H-covered 4H-SiC(0001̄) with bilayer steps, apart from the reacting sites, reaction Cl* + H* → HCl(g) (recombinative desorption) at an atom of a step's edge and a top atom bonded to it (Si-Cl and C-H), lateral cell area of 2.62 nm² by r2SCAN+rVV10 (remark: the saddle may be that of another motion) → Bader charge of the reacting C atom at the transition state -2.79 e, Bader charge of the reacting Si atom at the transition state 2.74 e, Bader charge of the reacting H atom at the transition state 0.31 e, Bader charge of the reacting Cl atom at the transition state -0.29 e
anatase-phase TiO₂ in which silicon replaces 2 of the titanium atoms in 8 formula units, C2/m, one SQS, σ_ij = 0, ideal anatase frame with a ≤ b by PBEsol on r2SCAN+rVV10 geometries (remark: not checked against measurements) → ⟨Z*_aa⟩ of O -2.81 e, average Born effective charge of O along the b axis -2.87 e, average Born effective charge of O along the c axis -2.59 e
gas-phase dissociation Cu(allyl)⁺ → Cu⁺ + allyl by ωB97M-V//ωB97X-D3(BJ) (remark: not checked against measurements) → reaction energy for dissociation at 0 K 2.24 eV
clean tungsten (110) surface, ordered monolayer of the phosphonic acid C6H7O3P (R-PO(OH)2 → RPO3H* + ½ H2, R = phenyl), coverage 3.54 molecules nm⁻², 1 per surface cell by optB88-vdW on rev-vdW-DF2 geometries (remark: not checked against measurements) → energy of reaction per attached molecule starting from the unfunctionalised substrate and the gas (negative if downhill) -3.23 eV
bare, unpassivated (100) TiN, F atom (bonded to Ti of the surface) of reacted hexafluoroacetylacetone (enol) (split into C5H2F5O2 (on Ti) and F (on Ti)), areal coverage of 0.86 per square nanometer by r2SCAN ΔSCF on r2SCAN+rVV10 geometries (remark: not checked against measurements; other products may be lower) → core-level F 1s binding-energy shift (relative to F bonded to C in gaseous Hhfac, 1.34 Å from its heavy neighbour, after adding the adsorbate-free surface's work function) -7.86 eV, initial-state part of the F 1s shift (relative to F bonded to C in gaseous Hhfac, 1.34 Å from its heavy neighbour, after adding the adsorbate-free surface's work function) -4.33 eV, final-state (screening) part of the F 1s shift (relative to F bonded to C in gaseous Hhfac, 1.34 Å from its heavy neighbour, after adding the adsorbate-free surface's work function) -3.53 eV
HF₂⁻ attack on a Sc(OH)F(H₂O)-OSc(OH)₂(H₂O) cluster representing Sc₂O₃ with Sc–O bond rupture in aqueous medium, 3 additional explicit water molecules, 1 M etchant, pathway in which the metal first binds the incoming group by LC-ωPBE-D3(BJ)/SMD//B3LYP-D4 (remark: this method missed its lab check; includes the metal's uptake of water; the metal may hold too few waters; forms with a further bridge, which can be much lower, were left out) → product-complex free energy at 25 °C, referenced to the free reactants -94.7 kJ mol⁻¹
O vacancy that has trapped two H in amorphous In–Ga–Zn oxide of composition In:Ga:Zn = 1:3:2, averaged over sites by HISS + transition-state theory with r2SCAN prefactors (remark: a learned potential made the glass; not checked against measurements) → log10 of the rate per second for two H on metal sites converting to one H on metal and a hydroxyl, lowest-barrier path, charge 0, at 100 °C -7.8, log10 of the rate per second for two H on metal sites converting to one H on metal and a hydroxyl, lowest-barrier path, charge 0, at 250 °C -1.7, log10 of the rate per second for two H on metal sites converting to one H on metal and a hydroxyl, lowest-barrier path, charge 0, at 400 °C 1.8
Al(C₂H₅)₃Br* dissociation to Al(C₂H₅)₂Br* + C₂H₅* on Al₃Ti(110)-Al by harmonic transition-state theory on r2SCAN+rVV10//rev-vdW-DF2 (remark: the same calculation in rev-vdW-DF2 missed its lab check on barriers; only an estimate, as no saddle converged; a reactant or product has no intact minimum) → log10 of the forward rate constant in s⁻¹ at 200 °C 8.5, log10 of the forward rate constant in s⁻¹ at 300 °C 9.3, log10 of the forward rate constant in s⁻¹ at 400 °C 9.8
N vacancy near the Si₃N₄/GaN interface, polar faces of GaN, 5.3 Å deep in a-Si₃N₄ on N-face GaN (0001̄), interface 2, 3 Si neighbours, Fermi level at the GaN valence-band maximum, chemical potential from the N₂ molecule by HISS (remark: one site in one model; not checked against measurements) → formation energy of the 0 charge state 3.27 eV, formation energy of the -1 charge state 6.36 eV
diamond cubic Si, Bᵢ diffusion, path: the lowest for long-range travel, charge +1 by r²SCAN (remark: a rival form or path lies close; this method missed its lab check) → E_m(ΔV/V_0 = -1.5%, hydrostatic strain) 0.894 eV, E_m(ΔV/V_0 = +1.5%, hydrostatic strain) 0.608 eV, activation energy for migration in the most favorable orientation, (001) biaxial strain of -2% 0.969 eV, activation energy for migration in the most favorable orientation, (001) biaxial strain of +2% 0.487 eV, minimum hopping barrier among orientations at ε = -1% under uniaxial stress σ ∥ [110] 0.787 eV, minimum hopping barrier among orientations at ε = +1% under uniaxial stress σ ∥ [110] 0.661 eV
wurtzite AlN [P63mc], C on N's site next to a vacancy of N, charge +1, spin 1/2, about Cs symmetry, nucleus: Al with 3 N at 1.84 to 1.90 Å, 3.42 Å from the atom with the most spin by HSE (remark: the isotropic part lacks core polarization) → smallest-magnitude principal value of the ²⁷Al hyperfine tensor 35.8 MHz, intermediate-magnitude principal value of the ²⁷Al hyperfine tensor 36.7 MHz, largest-magnitude principal value of the ²⁷Al hyperfine tensor 60.1 MHz
SiCl₂CH₃ adsorbate on the Si termination of TiSi(210) (axis convention b < c < a) by r2SCAN+rVV10//rev-vdW-DF2 (remark: the same calculation in rev-vdW-DF2 missed its lab check) → formation energy (gas-phase reference states: CH₄, SiH₄, HCl, H₂) -2.92 eV